Computed values

Formula	Case	Method	Remark	Result
low-density a-InGaZnO4 model with ρ = 4.75 g·cm⁻³	O atom (of a hydroxyl; neighbours Zn at 1.91 Å (which has 3 O), Ga at 1.95 Å (4 O); H at 0.972 Å; 0.97 Å from the defect) at interstitial H (charge +1; as a hydroxyl; nearest metals Zn at 2.4 Å, Ga at 2.5 Å, Zn at 2.7 Å, Zn at 3.3 Å and Zn at 3.3 Å)	r²SCAN ΔSCF	a learned potential made the glass; includes a lasting rearrangement of the glass; without the cell's charged background, about 0.2 eV higher per unit of positive charge	core-electron binding energy shift ΔCEBE of O 1s from the O mean in the defect-free film 2.15 eV
Al2SiO5/GaN(0001)	O atom (bonded to 3 Al at 1.74 to 1.94 Å; 1.3 Å into the amorphous Al2SiO5 from the interface at the N face (000-1) of GaN) in a stack	PBEsol ΔSCF on HSE06 geometries	atoms' shifts narrowly missed their lab check; one small model of the interface	core-level shift (CLS) of O 1s from its mean binding energy at interior sites of the amorphous Al2SiO5 -0.11 eV; initial-state (IS) term of the O 1s core-level shift (CLS) with the mean line inside the amorphous Al2SiO5 taken as zero 0.25 eV; final-state contribution to the O 1s core-level shift relative to the mean line inside the amorphous Al2SiO5 -0.36 eV
SiO2 on Si(001) (model 2)	O atom (bonded to 2 Si at 1.62 to 1.67 Å with an angle of 119°; 1.4 Å from the defect's centre; 1.3 Å into the Si from the interface) at a regular Si-Si bond with added H and NH2 (charge 0; 0.4 Å into the Si from the interface) in a stack	r²SCAN ΔSCF on HSE06 geometries	atoms' shifts narrowly missed their lab check; one small model of the interface; includes this model's interface dipole	E_B − ⟨E_B⟩ for O 1s (average taken inside the amorphous SiO2 without the defect) -1.66 eV
hydroxylated α-Al2O3(0001), with 15.3 bridging OH per nm²	O atom (bonded to H and C) of intact adsorbed CF3COOH, coverage 0.73 per nm²	r²SCAN ΔSCF on r²SCAN+rVV10 geometries	not checked against measurements; partly dissociated, with a bond stretched by over 18%	O 1s binding energy shift relative to O bonded to H and C in gas-phase CF3COOH -4.21 eV; initial-state part of the O 1s shift (relative to O bonded to H and C in gaseous CF3COOH) -2.55 eV; final-state (screening) part of the O 1s shift (relative to O bonded to H and C in gaseous CF3COOH) -1.66 eV
SiO2(101) (α-cristobalite, single SiOH: 4.9 nm⁻²)	O atom (in C8H11O2Si; bonded to C and Si; accepting an H bond from O; one of 2 alike) of the adsorbed product of the step O-H* + SiPh(OMe)3 → O-SiPh(OMe)2* + MeOH, surface coverage 0.61 nm⁻²	PBEsol ΔSCF on r²SCAN+rVV10 geometries	not checked against measurements; the product may have lower forms	core-level O 1s binding-energy shift (relative to O bonded to C and Si in gaseous SiPh(OMe)3) 0.43 eV
wurtzite ZnO	native zinc interstitial, charge +2, atom: O with 5 Zn at 2.03 to 2.14 Å, 2.0 Å from the defect	r²SCAN ΔSCF	such values missed their lab check	O 1s core-level shift relative to the perfect crystal 1.10 eV; initial-state component of the oxygen 1s XPS chemical shift, referenced to the defect-free host 1.32 eV; ΔE_B(O 1s) due to final-state effects (vs. the pristine host) -0.22 eV
W(001)/Hf0.5Zr0.5O2 (orthorhombic)/W(001) + 6.0 O/nm²	O atom (bonded to 2 Hf at 2.06 to 2.21 Å and 2 Zr at 2.22 to 2.66 Å; 2.1 Å from the defect's centre; 4.0 Å into the orthorhombic Hf0.5Zr0.5O2 from the electrode's outer plane that the polarization points away from) at an O vacancy (3.9 Å into the orthorhombic Hf0.5Zr0.5O2 from the electrode's outer plane that the polarization points away from) in a stack	LAK ΔSCF on r²SCAN geometries	atoms' shifts narrowly missed their lab check; one small model of the interface; the stack has a lower, rebuilt form; includes a wider rearrangement of the stack	XPS binding-energy shift of O 1s from the same atom's defect-free value 0.53 eV
baddeleyite-type HfO2	pair made of a fluorine atom occupying an oxygen lattice site and interstitial hydrogen, charge -2, on the O site with 4 Hf at 2.14 to 2.25 Å, atom: O with 4 Hf at 2.10 to 2.33 Å and 1 F at 2.47 Å, 2.2 Å from the defect	HSE06 ΔSCF on r²SCAN geometries	such values missed their lab check	O 1s binding energy shift with respect to the corresponding site in the pristine bulk -0.76 eV; ΔE_B(O 1s) relative to the perfect-crystal O site average -0.50 eV
amorphous Ga-Zn mixed oxide with a molar Ga-to-Zn ratio of 1:1	O atom (neighbours Ga at 1.91 Å (which has 4 O), Zn at 1.96 Å (3 O), Zn at 2.07 Å (4 O), Zn at 2.14 Å (4 O); 3.06 Å from the defect) at an O vacancy holding one H (charge -1; as H on metal; the missing O was bonded to 1 Ga and 3 Zn; nearest metals Ga at 1.5 Å, Zn at 1.7 Å, Zn at 1.8 Å, Zn at 2.0 Å and Ga at 3.3 Å)	LAK ΔSCF on r²SCAN geometries	not checked against measurements; a learned potential made the glass; metals trap two of the electrons, and in HSE06 such forms are almost never as stable as charge +1; without the cell's charged background, about 0.2 eV higher per unit of positive charge	core-electron binding energy shift ΔCEBE of O 1s from the O mean in the defect-free film 0.35 eV
film of HfO2 on SiO2-covered Si(110)	O atom (bonded to 1 H at 0.97 Å and 2 Hf at 2.08 to 2.10 Å; bonded to the added H; 1.6 Å into the amorphous HfO2 from the SiO2/HfO2 interface nearest the channel's lower face) at interstitial H (charge +1; 1.0 Å into the amorphous HfO2 from the SiO2/HfO2 interface nearest the channel's lower face) in a stack	r²SCAN ΔSCF on HSE06 geometries	atoms' shifts narrowly missed their lab check; one small model of the interface	XPS binding-energy shift of O 1s from the same atom's defect-free value 2.65 eV
Ta2O5 (amorphous) contacted on both sides by TiN(001)	O atom (bonded to 3 Ta at 1.97 to 2.75 Å and 1 Ti at 2.07 Å; 2.1 Å into the amorphous Ta2O5 from the electrode's outer plane) in a stack	LAK ΔSCF on r²SCAN geometries	atoms' shifts narrowly missed their lab check; one small model of the interface; the shift's zero is unsure by a few tenths of an eV	O 1s core-electron binding energy shift (ΔCEBE), zeroed at the mean for amorphous Ta2O5 lying 3 to 5.5 Å from the metal -0.34 eV
amorphous InGaZnO_x (In/Ga/Zn molar ratio 1/3/6)	O atom (neighbours Ga at 1.90 Å (which has 3 O), Ga at 1.90 Å (4 O), Zn at 2.01 Å (4 O); 2.37 Å from the defect) at an O vacancy (charge 0; the missing O was bonded to 1 Ga and 3 Zn; nearest metals Zn at 2.1 Å, Zn at 2.1 Å, Zn at 2.5 Å, Ga at 2.6 Å and Ga at 3.1 Å)	LAK ΔSCF on r²SCAN geometries	not checked against measurements; a learned potential made the glass	core-electron binding energy shift ΔCEBE of O 1s from the O mean in the defect-free film 0.46 eV
amorphous In-Zn mixed oxide with a molar In-to-Zn ratio of 5:1	O atom (neighbours In at 2.08 Å (which has 5 O), In at 2.21 Å (6 O), In at 2.28 Å (6 O), In at 2.61 Å (5 O); 3.07 Å from the defect) at an O vacancy holding one H (charge +1; as H on metal; the missing O was bonded to 3 In; nearest metals In at 2.1 Å, In at 2.3 Å, In at 2.5 Å, In at 3.1 Å and In at 3.2 Å)	HSE06 ΔSCF on r²SCAN geometries	not checked against measurements; a learned potential made the glass; without the cell's charged background, about 0.2 eV higher per unit of positive charge	core-electron binding energy shift ΔCEBE of O 1s from the O mean in the defect-free film -0.23 eV
amorphous In-Ga-Zn oxide (In:Ga:Zn = 10:1:1)	O atom (neighbours Ga at 1.92 Å (which has 5 O), In at 2.15 Å (4 O), In at 2.16 Å (6 O), In at 2.31 Å (6 O); 2.29 Å from the defect) at an O vacancy holding one H (charge +1; as H on metal; the missing O was bonded to 3 In; nearest metals In at 1.9 Å, In at 2.2 Å, In at 2.8 Å, In at 3.3 Å and In at 3.6 Å)	LAK ΔSCF on r²SCAN geometries	not checked against measurements; a learned potential made the glass; without the cell's charged background, about 0.2 eV higher per unit of positive charge	core-electron binding energy shift ΔCEBE of O 1s from the O mean in the defect-free film 0.30 eV
Ir(111) surface with a 1/4 ML (2×2) oxygen overlayer in fcc hollow sites	O atom (bonded to C, and to Ir of the surface) of intact adsorbed acetic acid, surface coverage 0.98 nm⁻²	r²SCAN ΔSCF on r²SCAN+rVV10 geometries	not checked against measurements; at best metastable, as a reacted form is lower	ΔE_B(O 1s) relative to C-bonded O in AcOH gas with the surface's pre-adsorption work function added -0.48 eV; initial-state O 1s chemical shift referenced to C-bonded O in the free AcOH molecule, after adding the surface's pre-adsorption work function 2.47 eV; O 1s final-state shift (screening part only) vs. C-bonded O in AcOH(g), after adding the adsorbate-free surface work function -2.95 eV
amorphous In-Ga-Zn oxide (In:Ga:Zn = 2:1:1)	O atom (of a hydroxyl; neighbours Zn at 1.91 Å (which has 4 O), Zn at 2.00 Å (3 O); H at 0.979 Å; 0.98 Å from the defect) at interstitial H (charge -1; as a hydroxyl; nearest metals Zn at 2.5 Å, Zn at 2.6 Å, In at 2.6 Å, In at 2.8 Å and Ga at 2.8 Å)	HSE06 ΔSCF on r²SCAN geometries	a learned potential made the glass; metals trap two of the electrons, and in HSE06 such forms are almost never as stable as charge +1; includes a lasting rearrangement of the glass; without the cell's charged background, about 0.2 eV higher per unit of positive charge	core-electron binding energy shift ΔCEBE of O 1s from the O mean in the defect-free film 0.07 eV